Simulation summary

PET-OMAD-S (machine-learned potential) predicts that MgZr2ScRu2 (space group P4/mmm) has a ΔE vs. I4mm order of 13.84 meV per atom.
OFR2 gives Ni2CuAuTe8 (space group C2/m, No. 12) a theoretical band gap of 0.00 eV.
HSE12 predicts that β-oxygen has a hole conductivity effective mass (directional harmonic mean) of 4.080 m_e and a maximum spin magnetic moment on a single atom of 0.660 Bohr magnetons.
HSE06 gives cesium orthovanadate (space group Imm2, No. 44) a conduction-band effective mass of 0.62 m_e.
r2SCAN predicts that RbMgCrCl6 (space group P312, No. 149) (opposite spins on successive (10-10) layers) has a maximum spin magnetic moment on a single atom of 2.946 Bohr magnetons and an energy relative to the FM-initialized state of 0.19 meV per Cr atom.
PBEsol gives Sr2In2Bi (space group Cmmm, No. 65) a lowest zone-centre optic mode frequency (negative when imaginary) of 39.10 1/cm.
r2SCAN+D3(BJ) predicts that TiSn3S8 (space group P3m1, No. 156) (+1% uniaxial strain parallel to [1-100]) has an avg. transverse strain εT of -0.258 %.
HSE06+D3(BJ) predicts that TiSnSSe3 (space group Cm, No. 8) (remark: doubtful: it includes the strain energy of another functional's geometry) has a formation energy from the elements of -0.83 eV/atom.